{"formula": "ordered InAu2Sb0.5As0.5", "sg": "I4/mmm, no. 139", "xc": "AM05", "E_form [eV atom⁻¹]": 0.08}
{"formula": "ordered Cd0.125Mg0.875S0.75Se0.25", "sg": "P3m1, no. 156", "xc": "DFT-HSE06", "E_form [eV atom⁻¹]": -1.41}
{"formula": "Ag2SrO2", "sg": "P-3m1, no. 164", "xc": "BLYP", "E_form [eV atom⁻¹]": -1.26}
{"formula": "Zr2TiS6", "sg": "P-31m, no. 162", "case": "33% unlike-species pairs, P-31m ordering", "xc": "DFT (LDA)", "remark": "doubtful: it includes the strain energy of another functional's geometry", "E_form [eV atom⁻¹]": -1.59}
{"formula": "CSe2", "sg": "Pbcn", "xc": "MS0", "remark": "doubtful: it includes the strain energy of another functional's geometry", "E_form [eV atom⁻¹]": 0.78}
{"formula": "Ba4AgAu2Bi", "sg": "R-3m, no. 166", "xc": "DFT-HSE06", "E_form [eV atom⁻¹]": -0.68}
{"formula": "PbMg2Zn2SeTe4", "sg": "Cm", "xc": "PET-OMat-S+D3(BJ) (machine-learned potential)", "E_form [eV atom⁻¹]": -0.57}
{"formula": "MnFe4Pt3Pd4", "sg": "Pmmm", "xc": "DFT-HSE06", "remark": "not the ground state", "E_form [eV atom⁻¹]": -0.49}
{"formula": "CaIn2CdCl6", "sg": "R3", "xc": "DFT-PBEsol", "E_form [eV atom⁻¹]": -1.36}
{"formula": "WTi5ZrN7", "sg": "R3m, no. 160", "xc": "AM05", "remark": "doubtful: it includes the strain energy of another functional's geometry", "E_form [eV atom⁻¹]": -1.56}
{"formula": "Pd2PtC2", "sg": "C2, no. 5", "xc": "DFT-PBEsol", "E_form [eV atom⁻¹]": 0.77}
{"formula": "Pb5CdSe6", "sg": "C2/m, no. 12", "xc": "DFT-r2SCAN", "E_form [eV atom⁻¹]": -0.67}
{"formula": "AgVS2", "sg": "P63/mmc, no. 194", "xc": "rMS-RPBEl", "E_form [eV atom⁻¹]": -0.49}
{"formula": "Rb2K2AgAuSb2", "sg": "Pm, no. 6", "xc": "PET-MAD-S 1.6 (machine-learned potential)", "E_form [eV atom⁻¹]": -0.56}
{"formula": "CuAg2Se", "sg": "C2/m", "xc": "DFT-HSE06", "remark": "doubtful: it includes the strain energy of another functional's geometry", "E_form [eV atom⁻¹]": -0.07}
{"formula": "Cu7Fe", "sg": "I4/mmm, no. 139", "xc": "DFT-PBEsol", "E_form [eV atom⁻¹]": 0.11}